First-principles data

At the DFT-r2SCAN level, the (101) face of tetragonal AgNi2La2 (P4/mbm, No. 127) (slab thickness = 6.8 Å) shows a surface energy per unit area of 1.08 J/m². According to r2SCAN+rVV10, the (101) face of tetragonal Ga4CuAg (P4/mmm, No. 123) (slab thickness = 6.8 Å) (remark: doubtful: it includes the strain energy of another functional's geometry) has a surface energy per unit area of 1.02 J/m². According to DFT-r2SCAN, the (100) surface of TiPtSi2 (Pmn21) (8.0 Å film) (remark: doubtful: the reference from which the result counts may be unsound) has a surface energy per unit area of 1.14 J/m². At the optB88-vdW level, the (100) face of orthorhombic Ga3Pd (Cmcm, No. 63) (slab thickness = 5.1 Å) (remark: doubtful: it includes the strain energy of another functional's geometry) shows a surface energy per unit area of 0.94 J/m². According to DFT-PBEsol, the (010) face of monoclinic Sr4O3F2 (C2/m, No. 12) (slab thickness = 7.2 Å) has a surface energy per unit area of 0.94 J/m². According to SOGGA, the (001) face of triclinic NaSO4 (P-1, No. 2) (slab thickness = 11.5 Å) (remark: doubtful: it includes the strain energy of another functional's geometry) has a surface energy per unit area of 0.21 J/m². At the DFT (LDA) level, the (100) surface of LiVF6 (C2/m) (11.3 Å film) (remark: doubtful: it includes the strain energy of another functional's geometry) shows a surface energy per unit area of 0.17 J/m². According to DFT-PBEsol, the (11-20) face of rhombohedral ThBaSb2 (R-3m, No. 166) (slab thickness = 11.5 Å) has a surface energy per unit area of 0.89 J/m². According to BEEF-vdW, the (10-11) face of rhombohedral In4CuPt2 (R-3m, No. 166) (slab thickness = 7.4 Å) (remark: doubtful: it includes the strain energy of another functional's geometry) has a surface energy per unit area of 0.67 J/m². According to DFT-r2SCAN, the (10-10) face of hexagonal AlTaTi (P63/mmc, No. 194) (slab thickness = 3.9 Å) has a surface energy per unit area of 2.46 J/m². At the r2SCAN+rVV10 level, the (10-10) face of trigonal PdCoSb2 (P-3m1, No. 164) (slab thickness = 13.7 Å) shows a surface energy per unit area of 1.17 J/m². According to DFT-PBEsol, the (100) face of orthorhombic Sn2AgAu3 (Cmcm, No. 63) (slab thickness = 12.0 Å) (remark: doubtful: the cells may differ in a second way, such as a distortion that only some of them made, so their differences needn't come from the stated change) has a surface energy per unit area of 0.55 J/m². According to r2SCAN+rVV10, the (110) surface of Nb8Rh (I4/mmm) (6.8 Å film) has a surface energy per unit area of 2.87 J/m². According to MACE-MPA-0 (machine-learned potential), the (100) surface of CoPtCu2 (I-4m2) (7.4 Å film) has a surface energy per unit area of 1.59 J/m². At the DFT-PBEsol level, the (100) face of tetragonal PtFe8 (I4/mmm, No. 139) (slab thickness = 12.8 Å) shows a surface energy per unit area of 2.78 J/m². At the DFT-PBEsol level, the (100) face of orthorhombic NiTaP (Pnma, No. 62) (slab thickness = 12.1 Å) shows a surface energy per unit area of 2.76 J/m².